Cu1 S5 Sb2 Sc1 (Cmc2₁, orthorhombic), holes / r²SCAN+SOC (remark: The undoped crystal's own electrons and holes change the coefficient by 10 μV/K or more up to 10¹⁸ per cm³ at 900 K, and the second set's often at heavier doping and lower temperature too. Those values hang on the gap, and on giving electrons and holes the same relaxation time. r2SCAN usually makes a gap too narrow. HSE06 gives these bands a gap of 1.53 eV) / Seebeck coefficient S at T = 900 K and doping concentration 1e+18 cm⁻³: 402 uV/K / Seebeck coefficient S at T = 900 K and doping concentration 1e+19 cm⁻³: 499 uV/K / Seebeck coefficient S at T = 900 K and doping concentration 1e+20 cm⁻³: 308 uV/K / Seebeck coefficient S at T = 900 K and doping concentration 1e+21 cm⁻³: 139 uV/K
Ag1 In2 Sb1 Te2 (I4̄m2, tetragonal), electrons / HSE06+SOC / Seebeck coefficient S at T = 900 K and doping concentration 1e+18 cm⁻³: -162 uV/K / Seebeck coefficient S at T = 900 K and doping concentration 1e+19 cm⁻³: -138 uV/K
Ge2 Ir1 Y1 (Immm, orthorhombic) / HSE06+SOC / Seebeck coefficient S (undoped, DOS scattering, 300 K): -15 uV/K / Seebeck coefficient S (undoped, DOS scattering, 600 K): -15 uV/K / Seebeck coefficient S (undoped, DOS scattering, 900 K): -13 uV/K
Ca2 O10 Si2 Ti1 Zr1 (P1̄, triclinic), holes / HSE06+SOC / Seebeck coefficient S at T = 900 K and doping concentration 1e+18 cm⁻³: 836 uV/K / Seebeck coefficient S at T = 900 K and doping concentration 1e+19 cm⁻³: 638 uV/K / Seebeck coefficient S at T = 900 K and doping concentration 1e+20 cm⁻³: 440 uV/K / Seebeck coefficient S at T = 900 K and doping concentration 1e+21 cm⁻³: 246 uV/K
Ge1 Sc4 Se3 (I4/mmm, tetragonal) / DFT-r2SCAN / mean onsite force constant of the scandium atoms: 97 N/m / mean onsite force constant of the germanium atoms: 154 N/m / mean onsite force constant of the selenium atoms: 123 N/m
P2 S6 Sr1 (C2/c, monoclinic) / r²SCAN+rVV10 / isochoric specific heat capacity (298 K): 0.559 J g⁻¹ K⁻¹
C1 Ga1 Hf2 (P6₃/mmc, hexagonal) / PBEsol+SOC / free-carrier plasma frequency: 4.1 eV / vF,rms: 0.61 ×10⁶ m/s / logarithmic moment ωln of the Eliashberg function: 16 meV / Allen–Dynes root-mean-square phonon frequency ω2: 28 meV / λ⟨ω²⟩: 200 meV² / phonon energy ħω where cumulative λ(ω) reaches λ/2: 16 meV
Cd1 Mg14 O16 Zn1 (Pmmm, orthorhombic), holes / r²SCAN+SOC / peak thermoelectric power factor per relaxation time at 300 K: 7.0 ×10¹⁰ W/(m K² s) / peak thermoelectric power factor per relaxation time at 600 K: 13 ×10¹⁰ W/(m K² s) / peak thermoelectric power factor per relaxation time at 900 K: 19 ×10¹⁰ W/(m K² s)
spinel Co₃O₄, for T = 300 K / r²SCAN+U / cubic force at classical thermal amplitudes (% of harmonic): 14 / percentage contribution of four-phonon processes to the scattering of heat-carrying phonons: 3 / coherences' conductivity κC as a percentage of total lattice thermal conductivity: 1
In2 Mg1 Se2 Te2 (C2, monoclinic) / r²SCAN+rVV10 and r²SCAN / average LO phonon energy: 24 meV
O2 Sr1 (C2/c, monoclinic) / DFT-r2SCAN / electronic contribution to the dielectric constant: 3.11 / phonon contribution to the static permittivity: 6.05 / real part of the refractive index: 1.76 / optical birefringence: 0.120 / below-gap reflectance: 0.076 / electronic contribution to the polarizability: 4.32 Å³ per formula unit
NaCuSe (P4/nmm) / HSE06+SOC / 600 K thermoelectric power (TEP) without doping: -668 uV/K / 900 K thermoelectric power (TEP) without doping: -440 uV/K
Cu1 K1 S1 (Pnma, orthorhombic), for T = 300 K / r²SCAN+rVV10 / phonon thermal conductivity along the a axis: 1.1 W/(m·K) / lattice thermal conductivity κl in the b direction: 2.7 W/(m·K) / κ_lat (c axis): 1.2 W/(m·K)
BaAuSeF (Cmme) / r²SCAN+SOC / 900 K thermoelectric power (TEP) without doping: 104 uV/K
Au3 Ho3 Sb4 (I4̄3d, cubic), for T = 300 K / DFT-r2SCAN / κph: 1.2 W/(m·K) / κL (isotopically pure): 1.3 W/(m·K) / lattice thermal conductivity including grain-boundary scattering (100 nm grains): 0.82 W/(m·K) / phonon thermal diffusivity: 0.74 mm²/s / constant-volume volumetric heat capacity ρc_v: 1.69 MJ/(m³ K) / heat-capacity-weighted mean anharmonic linewidth relative to frequency (%): 1.7
Bi1 In2 O8 Ta1 (Cmmm, orthorhombic), for T = 300 K / DFT-r2SCAN / grain-interior phonon thermal conductivity parallel to a at 100 nm grain size: 7.6 W/(m·K) / κL ∥ b (within one 100 nm grain): 5.6 W/(m·K) / c-axis κph within one 100 nm crystallite: 10 W/(m·K)